Calculated properties

| Formula | Space group | Case | Theory | Result |
|---|---|---|---|---|
| CaZrN2 | R-3m | - | r2SCAN | volume 13.3 Å³/atom |
| AlB4NP4 | R3m | at 10 GPa | EV93 | density of states within about 0.2 eV of the Fermi level 0.181 states/eV per atom |